Computed values

When the (100) LaNi₄In surface (F-43m, no. 216) (another cut, no spin) is calculated with r²SCAN, the surface energy per unit area is 1.5 J m-2.
We ran HSE06 with PBE spin-orbit shift and PBE potential alignment on Al₄AsSb₃ on +0.9%-strained GaSb (cation first) (remark: positive if it keeps its carrier in the second material) and found that its valence band offset is 0.473 eV and its offset between the conduction band minima is 0.0994 eV.
When ThTe (thorium monotelluride) (Pm-3m, no. 221) is calculated with r²SCAN+rVV10, the net spin moment is 0.0 μB/atom.
When Se in Al48N48 at +0.9% strain is calculated with VASP (PBEsol, Makov-Payne), the ε(+/−) depth is -0.175 eV and the optical ionisation energy is 0.538 eV.
When In₂ZrBr₆ (P4/mnc, no. 128) is calculated with r²SCAN+rVV10, the density is 4.70 g/cc, the energy relative to the most stable decomposition products is 5 meV per atom and the atomization energy per atom is 3.48 eV per atom.
We ran r²SCAN on Nb₅Si₃ (pentaniobium trisilicide) (I4/mcm, no. 140) and found that its E_form is -0.7 eV per atom. Experimentally, it has a formation enthalpy of -486 kJ/mol (298 K).
We ran r²SCAN+rVV10 on KAgBr₂ (P3m1, no. 156) and found that its density is 3.94 g/cc, its energy relative to the most stable decomposition products is 89 meV per atom and its atomization energy per atom is 2.88 eV per atom.
We ran r²SCAN+rVV10 on K₂ZrO₃ (potassium zirconate) (Cmcm, no. 63) and found that its density is 3.41 g/cc and its atomization energy per atom is 5.45 eV per atom. As measured, K2ZrO3 (Pnma) has a density of 3.3 g/cm³ (single crystal, X-ray density, X-ray diffraction).
We ran r²SCAN+rVV10 on zirconium nickel tin half-Heusler and found that its density is 7.88 g/cc, its energy relative to the most stable decomposition products is -191 meV per atom and its atomization energy per atom is 5.56 eV per atom. In experiments on ZrNiSn (F-43m), the density is 7.81 g/cm³ (MgAgAs type, X-ray density, X-ray powder diffraction).
When the (001) ZrGeSb surface (P4/nmm, no. 129) is calculated with PET-MAD (on structures that it relaxed, not DFT), the activation energy for dissociative chemisorption of H₂(g) (ML potential energies and geometries) is 0.98 eV.
When BaZnBiSb (I4/mmm) is calculated with r²SCAN+rVV10, the density is 7.20 g/cc, the energy relative to the most stable decomposition products is 1 meV per atom, the atomization energy per atom is 3.03 eV per atom and the DOS at EF is 0.14 per eV per atom.
We ran r²SCAN on spinel CdAl2S4 (Fd-3m) and found that its net spin moment is 0.0 μB/atom.
We ran r²SCAN+rVV10 on hexagonal magnesium boron nitride and found that its density is 2.43 g/cc, its energy relative to the most stable decomposition products is 23 meV per atom and its atomization energy per atom is 4.80 eV per atom. Measurements on Mg3BN3 (P63/mmc) find a density of 2.4 g/cm³ (hexagonal, Mg3BN3(I), low-pressure phase, calculated from lattice parameters).
We ran HSE on Cd₃SiO₅ (tricadmium silicate) (P4/nmm, no. 129) and found that its calculated minimum direct band gap is 2.54 eV.
When Na3Ca2TaO6 (Fddd) is calculated with r²SCAN+rVV10, the E_form is -2.8 eV per atom.
When an atom of cadmium dislodged from its site in a GaSb lattice held at −2.2% strain is calculated with PBEsol Born-Oppenheimer dynamics, the TDE is 5.79 eV.